DFT results

1. ordered In0.125Ga0.875P0.625As0.375 (space group Pm, No. 6), N at the P position (N_P) (site 1 of 5), 1 in 10: DFT-LDA (remark: doubtful: it includes the strain energy of another functional's geometry) energy of substitution 0.98 eV